## ordered Mg₀.₂₅Hg₀.₇₅S₀.₇₅Se₀.₂₅ in R3m, neutral Mg-on-Hg antisite (Mg(Hg)) (next to 3 S and 1 Se), 32-atom cell
HSE results
theoretical largest gap near E_F: 0.625 eV
theoretical gap between the highest occupied and lowest unoccupied levels: 0.625 eV

## antimony trisulfide (Sb₂S₃) in P2₁/c, As atom occupying a Sb lattice site (As(Sb)) (site 1 of 2), 1 in 16
HSE06+D3(BJ) results
theoretical largest gap near E_F: 2.314 eV
theoretical gap between the highest occupied and lowest unoccupied levels: 2.314 eV
experiment: undoped Sb2S3 (orthorhombic, Pnma): band gap = 1.7 eV (300 K)

## rock-salt GaN in Fm-3m, Mo substituting for Ga, 1 in 27
AM05 results
remark: doubtful: the moment doesn't fit the electron count, so bands are partly filled on this k-mesh
theoretical largest gap near E_F: 0.781 eV
theoretical gap between the highest occupied and lowest unoccupied levels: 0.000 eV
experiment: undoped GaN (P63mc): band gap = 3.3 eV (298 K)

## alpha-tungsten trioxide in P4/ncc, Rh atom occupying a W lattice site (Rh(W)), 1 in 8
r²SCAN0 results
theoretical largest gap near E_F: 1.451 eV
theoretical gap between the highest occupied and lowest unoccupied levels: 1.451 eV
total magnetization of the cell: 3 μ_B
highest spin moment of any atom: 1.092 μ_B
experiment: undoped WO3 (P21/c): band gap = 2.68 eV (bulk)